First-principles data

Within MS-PBEl, CoAg₂PdIn₂ (P3m1) (remark: doubtful: it includes the strain energy of another functional's geometry) is found to have an E_f of -0.1 eV/atom.